First-principles data

crystal & case & theory & remark & Fermi-referenced Mo 3d5/2 XPS binding energy calibrated to a single measured peak [eV] & ΔBE(Mo 3d5/2) vs. the substrate peak [eV] \\
\hline
(110) surface of molybdenum with a 2×1 superstructure of oxygen in threefold hollows at half-monolayer coverage & surface Mo atom (bonded to O and 10 Mo, and to 2 C of the adsorbate; 1.1 Å below the adsorbate-free surface's top heavy atom) beside intact adsorbed C2H4, coverage 0.89 per nm² & RPBE ΔSCF on r2SCAN+rVV10 geometries & a bond of the surface opens & 228.03 & 0.14 \\